* Ba<sub>4</sub>SrMg<sub>3</sub>Si<sub>4</sub> [Pm, #6]: r2SCAN shear modulus (VRH average) 17.28 GPa, Hill-averaged Young's modulus 43.55 GPa, E<sub>mix</sub> (ref. BaSrSi and BaMgSi, both Pnma) 22.19 meV/atom, VRH Poisson's ratio 0.260, polycrystalline P-wave velocity 3.754 km/s, S-wave velocity of the polycrystalline material 2.138 km/s
* La<sub>6</sub>GaSb<sub>2</sub> [P-62m, #189]: SevenNet-l3i5 (machine-learned potential) shear modulus (VRH average) 13.76 GPa, Hill-averaged Young's modulus 38.22 GPa, stiffness matrix element C11 74.14 GPa, stiffness matrix element C12 50.60 GPa, stiffness matrix element C13 48.08 GPa, stiffness matrix element C33 72.03 GPa
* MnNi<sub>4</sub>Si<sub>2</sub>Ge<sub>4</sub> [I-42m, #121]: MACE-MPA-0 (machine-learned potential) shear modulus (VRH average) 46.74 GPa, Hill-averaged Young's modulus 125.0 GPa, stiffness matrix element C11 183.8 GPa, stiffness matrix element C12 99.24 GPa, stiffness matrix element C13 96.25 GPa, stiffness matrix element C33 200.5 GPa
* Hf<sub>2</sub>Ni<sub>2</sub>AlAs [I-42d, #122]: HSE06 shear modulus (VRH average) 86.39 GPa, Hill-averaged Young's modulus 216.4 GPa, stiffness matrix element C11 262.6 GPa, stiffness matrix element C12 88.48 GPa, stiffness matrix element C13 89.62 GPa, stiffness matrix element C33 251.4 GPa
* Mg<sub>2</sub>Al<sub>2</sub>S<sub>2</sub>Se<sub>3</sub> [P-3m1, #164]: PET-OMat-S+D3(BJ) (machine-learned potential) shear modulus (VRH average) 22.95 GPa, Hill-averaged Young's modulus 58.02 GPa, stiffness matrix element C11 101.5 GPa, stiffness matrix element C12 33.12 GPa, stiffness matrix element C13 15.56 GPa, stiffness matrix element C33 57.56 GPa
* La<sub>3</sub>N<sub>2</sub>S [P-3m1, #164]: SevenNet-0 (machine-learned potential) shear modulus (VRH average) 31.87 GPa, Hill-averaged Young's modulus 86.46 GPa, stiffness matrix element C11 144.4 GPa, stiffness matrix element C12 91.33 GPa, stiffness matrix element C13 73.27 GPa, stiffness matrix element C33 140.8 GPa
* HfIn<sub>2</sub> [Cmmm, #65]: PET-OMat-S (machine-learned potential) shear modulus (VRH average) 39.50 GPa, Hill-averaged Young's modulus 102.0 GPa, VRH Poisson's ratio 0.291, polycrystalline P-wave velocity 3.632 km/s, S-wave velocity of the polycrystalline material 1.971 km/s, Debye temperature Θ<sub>D</sub> from the average sound velocity 232.9 K
* Cs2PdSe2 [Immm]: HSE06 shear modulus (VRH average) 11.21 GPa, Hill-averaged Young's modulus 29.52 GPa, VRH Poisson's ratio 0.316, polycrystalline P-wave velocity 2.788 km/s, S-wave velocity of the polycrystalline material 1.445 km/s, Debye temperature Θ<sub>D</sub> from the average sound velocity 150.4 K
* Cu<sub>2</sub>AlGaBr<sub>8</sub> [C2, #5]: PET-OMat-S (machine-learned potential) shear modulus (VRH average) 5.18 GPa, Hill-averaged Young's modulus 12.12 GPa, ω<sub>max</sub>(Γ) of the simulation cell 378.6 cm⁻¹, E<sub>mix</sub> (ref. CuGaBr<sub>4</sub> and CuAlBr<sub>4</sub>, both I-4) 0.033 meV/atom, VRH Poisson's ratio 0.170, polycrystalline P-wave velocity 1.881 km/s
* wurtzite-derived Zn<sub>2</sub>PN<sub>3</sub>: PBEsol shear modulus (VRH average) 99.64 GPa, Hill-averaged Young's modulus 254.8 GPa, VRH Poisson's ratio 0.279, polycrystalline P-wave velocity 7.742 km/s, S-wave velocity of the polycrystalline material 4.288 km/s, Debye temperature Θ<sub>D</sub> from the average sound velocity 651.4 K
* CaC<sub>2</sub>N<sub>2</sub>S<sub>2</sub> [C2/c, #15]: PET-MAD-S 1.6 (machine-learned potential) shear modulus (VRH average) 18.80 GPa, Hill-averaged Young's modulus 47.28 GPa, VRH Poisson's ratio 0.258, polycrystalline P-wave velocity 5.169 km/s, S-wave velocity of the polycrystalline material 2.954 km/s, Debye temperature Θ<sub>D</sub> from the average sound velocity 378.6 K
* SrOs<sub>2</sub>O<sub>6</sub> [P-31m, #162]: PBEsol shear modulus (VRH average) 35.74 GPa, Hill-averaged Young's modulus 95.85 GPa, stiffness matrix element C11 207.7 GPa, stiffness matrix element C12 138.6 GPa, stiffness matrix element C13 64.78 GPa, stiffness matrix element C33 89.57 GPa
* In<sub>2</sub>Al<sub>5</sub>P<sub>3</sub>Sb<sub>4</sub> [R3m, #160]: MACE-MPA-0 (machine-learned potential) shear modulus (VRH average) 24.24 GPa, Hill-averaged Young's modulus 64.16 GPa, stiffness matrix element C11 97.20 GPa, stiffness matrix element C12 44.35 GPa, stiffness matrix element C13 38.29 GPa, stiffness matrix element C33 109.1 GPa
* MgCdZn<sub>2</sub>Se<sub>3</sub>S [Cm, #8]: MACE-MPA-0 (machine-learned potential) shear modulus (VRH average) 18.85 GPa, Hill-averaged Young's modulus 50.25 GPa, ω<sub>max</sub>(Γ) of the simulation cell 316.1 cm⁻¹, E<sub>mix</sub> (ref. MgCdZn<sub>2</sub>S<sub>4</sub> and MgCdZn<sub>2</sub>Se<sub>4</sub>, both R3m) -3.663 meV/atom, VRH Poisson's ratio 0.333, polycrystalline P-wave velocity 4.129 km/s
* AgCu<sub>8</sub> [R-3, #148]: PET-MAD-S 1.6 (machine-learned potential) shear modulus (VRH average) 46.63 GPa, Hill-averaged Young's modulus 124.8 GPa, stiffness matrix element C11 206.7 GPa, stiffness matrix element C12 93.29 GPa, stiffness matrix element C13 83.36 GPa, stiffness matrix element C33 218.7 GPa
* CoIr<sub>3</sub>In<sub>8</sub> [P422, #89]: MACE-MPA-0 (machine-learned potential) shear modulus (VRH average) 40.22 GPa, Hill-averaged Young's modulus 101.4 GPa, ω<sub>max</sub>(Γ) of the simulation cell 173.1 cm⁻¹, E<sub>mix</sub> (ref. IrIn<sub>2</sub> and CoIn<sub>2</sub>, both I4/mcm) -2.552 meV/atom, VRH Poisson's ratio 0.260, polycrystalline P-wave velocity 3.425 km/s
* RbCdSbBr5Cl [P1, #1]: PBEsol shear modulus (VRH average) 4.45 GPa, Hill-averaged Young's modulus 11.85 GPa, ω<sub>max</sub>(Γ) of the simulation cell 212.6 cm⁻¹, E<sub>mix</sub> (ref. RbCdSbCl<sub>6</sub> and RbCdSbBr<sub>6</sub>, both P312) -0.423 meV/atom, VRH Poisson's ratio 0.331, polycrystalline P-wave velocity 2.143 km/s
* Fe3Co2 [I4/mmm]: EAM (force field) shear modulus (VRH average) 71.04 GPa, Hill-averaged Young's modulus 188.8 GPa, stiffness matrix element C11 221.9 GPa, stiffness matrix element C12 164.2 GPa, stiffness matrix element C13 164.4 GPa, stiffness matrix element C33 224.2 GPa
* TlAlPo<sub>2</sub> [I4/mcm, #140]: PBEsol shear modulus (VRH average) 15.41 GPa, Hill-averaged Young's modulus 39.07 GPa, stiffness matrix element C11 38.44 GPa, stiffness matrix element C12 19.62 GPa, stiffness matrix element C13 19.39 GPa, stiffness matrix element C33 64.78 GPa
* SrCa<sub>3</sub>Pd<sub>2</sub>Ni<sub>2</sub>As<sub>8</sub> [Cm, #8]: MACE-MPA-0 (machine-learned potential) shear modulus (VRH average) 20.59 GPa, Hill-averaged Young's modulus 56.15 GPa, ω<sub>max</sub>(Γ) of the simulation cell 209.3 cm⁻¹, E<sub>mix</sub> (ref. Sr<sub>2</sub>PdNiAs<sub>4</sub> and Ca<sub>2</sub>PdNiAs<sub>4</sub>, both Amm2) 4.181 meV/atom, VRH Poisson's ratio 0.363, polycrystalline P-wave velocity 4.075 km/s
* Y<sub>2</sub>RuFe<sub>3</sub> [P6<sub>3</sub>/mmc, #194]: PET-OMat-S (machine-learned potential) shear modulus (VRH average) 40.35 GPa, Hill-averaged Young's modulus 100.5 GPa, stiffness matrix element C11 124.3 GPa, stiffness matrix element C12 44.23 GPa, stiffness matrix element C13 32.12 GPa, stiffness matrix element C33 127.8 GPa
* Mg<sub>4</sub>In<sub>4</sub>Ga [Cm, #8]: MACE-MPA-0 (machine-learned potential) shear modulus (VRH average) 8.71 GPa, Hill-averaged Young's modulus 24.33 GPa, ω<sub>max</sub>(Γ) of the simulation cell 189.4 cm⁻¹, VRH Poisson's ratio 0.397, polycrystalline P-wave velocity 3.209 km/s, S-wave velocity of the polycrystalline material 1.328 km/s
* Ti<sub>5</sub>TaCo<sub>4</sub> [P4/mmm, #123]: EAM (force field) shear modulus (VRH average) 33.70 GPa, Hill-averaged Young's modulus 92.85 GPa, stiffness matrix element C11 130.6 GPa, stiffness matrix element C12 119.7 GPa, stiffness matrix element C13 125.6 GPa, stiffness matrix element C33 148.6 GPa
* delafossite CuInO<sub>2</sub>: r2SCAN shear modulus (VRH average) 39.68 GPa, Hill-averaged Young's modulus 108.8 GPa, stiffness matrix element C11 190.2 GPa, stiffness matrix element C12 81.12 GPa, stiffness matrix element C13 109.7 GPa, stiffness matrix element C33 349.7 GPa